the aqueous cleavage of the Si-O bond of Si(OH)3-OSi(OH)2F (a cluster model of SiO2) by HF, 3 further explicit waters, etchant at 1 mol/L, associative path; ωB97M-V/C-PCM//B3LYP-D4 (remark: this method missed its lab check); Gibbs energy barrier at 25 °C (largest rise from the reactants or any minimum reached first) 56.7 kJ/mol; log10 of the Eyring rate per bond in s⁻¹ (25 °C, 1 mol/L of etchant) 2.9
F⁻-induced Ge–Si bond scission in the SiGe model cluster GeH2(SiH3)-SiH3 in water, explicit solvation by 2 further H2O, 1 mol dm⁻³ etchant, direct mechanism involving no adduct, as an alternative to the lowest route found; ωB97M-V/SMD//B3LYP-D4 (remark: this method missed its lab check; ωB97M-V's barriers for Ge and SiGe are far above those from measured etch rates); Gibbs energy barrier at 25 °C (largest rise from the reactants or any minimum reached first) 154.7 kJ/mol
HF attack on an In(OH)2(H2O)-PH2 cluster representing InP with In–P bond rupture in aqueous medium, 4 additional explicit water molecules, 1 M etchant, alternative to the lowest pathway found, incoming group binds to the metal first; ωB97M-V/C-PCM//B3LYP-D4 (remark: this method missed its lab check; the metal has fewer neighbors than in many solids, so may react far more easily than its film; the metal may hold too few waters; ωB97M-V's barriers on metals are below measured ones); Gibbs energy barrier at 25 °C (largest rise from the reactants or any minimum reached first) 101.0 kJ/mol
neutral Si–N hydrolysis of Si(NH2)2(OH)-NHSiH3 (Si3N4 cluster model) in water, no further explicit waters, etchant at 1 mol/L, associative path; r2SCAN-D4/SMD//B3LYP-D4 (remark: this method missed its lab check; probably overstates the barrier, as another protonated group would leave first; ωB97M-V's Si-N barriers are far below those from measured etch rates); Gibbs energy barrier at 25 °C (largest rise from the reactants or any minimum reached first) 87.9 kJ/mol; log10 of the Eyring rate per bond in s⁻¹ (25 °C, in pure water) -2.6
the aqueous cleavage of the Si-O bond of Si(OH)3-OH by H3PO4, 6 further explicit waters, etchant at 1 mol/L, an alternative to the lowest path found, associative path; r2SCAN-D4/SMD//B3LYP-D4 (remark: this method missed its lab check); Gibbs energy barrier at 25 °C (largest rise from the reactants or any minimum reached first) 64.1 kJ/mol
aqueous oxidation of the Si-C bond in Si(OH)F2-CH2SiH3, a cluster model of SiC or SiCO, by H2O2 with F⁻, stepwise oxidation, alternative to the lowest path found, 3 added explicit waters, 1 M preassembled etchant; ωB97M-V/SMD//B3LYP-D4 (remark: this method missed its lab check; probably too high, as this functional overestimates saddles with a long O-O bond); Gibbs energy barrier at 25 °C (largest rise from the reactants or any minimum reached first) 131.0 kJ/mol
HBr attack on a Zn(OH)(H2O)2-SeH cluster representing ZnSe with Zn–Se bond rupture in aqueous medium, explicit solvation by 3 extra waters, 1 molar etchant in preassociated form, bond from metal to entering group formed first; PBE0-D3(BJ)/SMD//B3LYP-D4 (remark: this method missed its lab check; the metal has fewer neighbors than in many solids, so may react far more easily than its film; the metal may hold too few waters; ωB97M-V's barriers on metals are below measured ones); Gibbs energy barrier at 25 °C (largest rise from the reactants or any minimum reached first) 60.6 kJ/mol; log10 of the Eyring rate per bond in s⁻¹ (25 °C, 1 mol/L of preassociated etchant) 2.2
Si–H bond oxidation in SiH(OH)2-H by aqueous peracetic acid (PAA), 3 addl. explicit H2O, 1 M etchant, alt. path (not lowest found), stepwise oxidation; ωB97M-V/SMD//B3LYP-D4 (remark: this method missed its lab check); Gibbs energy barrier at 25 °C (largest rise from the reactants or any minimum reached first) 102.8 kJ/mol